Ca3Al4Sn2 (P31m) / r²SCAN / electronic density of states near the Fermi level (within about 0.4 eV) 0.312 states/eV per atom
Mg3CdHgSeTe4 (Cm) / LAK (remark: doubtful: it includes the strain energy of another functional's geometry) / Cd4HgSeTe4–Mg4HgSeTe4 mixing energy (Imm2 endmembers as reference) -4.580 meV/atom
Y5NiAu4 (P4/mmm), (101) surface, 13.8 Å film / HISS / E_vac − E_F 3.5 eV
Y5RhAu4 (P4/mmm) / PBEsol / bulk elastic modulus 101 GPa
LaYAgCu (F-43m) / PBEsol / elastic tensor component C44 24.06 GPa / Poisson's ratio from the Hill-averaged bulk and shear moduli 0.356 / aggregate compressional wave velocity V_P 3.676 km s⁻¹ / transverse wave speed c_T in a polycrystalline solid 1.737 km s⁻¹ / Debye temperature from elastic wave velocities 203.5 K
Li2UBr6 (C2/m), (110) surface plane, 11.3 Å thick layer / N12 / max. atomic spin moment m_s 2.101 μB
Sr5N2S2 (C2/m), (110) surface plane, 13.4 Å thick layer / r²SCAN / VBM depth below vacuum 3.1 eV
Y2In3Al3N8 (P-4), neutral oxygen in an interstitial position (O_i), supercell size: 32 atoms / AM05 / theoretical highest occupied to lowest unoccupied eigenvalue gap 0.416 eV
BiSb2GaSe6 (Cm), 2D slab, layer number N = 1 / BEEF-vdW (remark: doubtful) / VBM depth below vacuum 5.8 eV
NpFe2Ge2 (I4/mmm), (100) surface, 4.0 Å film / PBEsol (remark: doubtful) / surface energy per unit area 1.2 J m⁻²
Ru2PtAl3 (Cmmm), nickel replacing aluminum (NiAl) (14-fold site), site fraction 1/12 / r²SCAN / electronic density of states near the Fermi level (within about 0.4 eV) 0.383 states/eV per atom
Sc2C (P-3m1), (10-10) surface plane, 5.7 Å thick layer / MS-PBEl (remark: doubtful: it includes the strain energy of another functional's geometry) / surface energy per unit area 1.6 J m⁻²